First-principles data

With HSE06 hybrid DFT, we obtain for B4P2AsSb (space group Amm2) (at a pressure of 2.5 GPa) a calculated smallest direct gap of 1.401 eV.
With rVV10, we obtain for Pt2Te2ClF3 (space group P1) a volume of 20.7 Å³/atom.